Within DFT-PBEsol, Pb3S2Se (I4/mmm) is found to have a bulk modulus B0 of 58 GPa.

Within MACE-MPA-0 (machine-learned potential), CoNi3SiPb3 (Pm) (remark: doubtful: it relaxed to a cell whose proportions differ from the given one's by over 8%) is found to have a bulk modulus B0 of 76 GPa.

Within Stillinger-Weber (force field), ordered Cd0.2Hg0.8S (P3m1) is found to have a bulk modulus B0 of 67 GPa.

ordered HgS0.5Se0.5 (P3m1) was studied in WC, where its bulk modulus B0 equals 55 GPa.

NaYS2 (R-3m) was studied in DFT-PBEsol, where its bulk modulus B0 equals 49 GPa.

Within SevenNet-l3i5 (machine-learned potential), GaAl5N6 (R3) is found to have a bulk modulus B0 of 192 GPa.

SrCaAsBr (P4/mmm) was studied in DFT-PBEsol, where its bulk modulus B0 equals 41 GPa.

Within GFN1-xTB (tight binding), Ga5P4As (R3m) is found to have a bulk modulus B0 of 66 GPa.

CdBi2 (P6/mmm) (on the lattice of TlBi2) was studied in DFT-PBE, where its bulk modulus B0 equals 32 GPa.

Within DFT-PBEsol, B2 PdCu is found to have a bulk modulus B0 of 183 GPa.

Ba2LaNbO6 (C2/m) was studied in DFT-PBE, where its bulk modulus B0 equals 119 GPa.

P-AuBr was studied in DFT (LDA), where its bulk modulus B0 equals 25 GPa.